crystal & space group & theory & calculated band gap [eV] \\
\hline
Mg2N3Nb & No. 12 & hybrid DFT (HSE06) & 1.8 \\
BFeNi2O5 & No. 55 & hybrid DFT (HSE06) & 2.8 \\